Calculated properties

With DFT-PBE, we obtain for PbSrTi2O6 (I-42m) (on the lattice of PbSrSn2O6) a mean NN distance of 2.212 angstrom and a ⟨dNN⟩ (Ti site, 6-fold coordination) of 2.054 angstrom.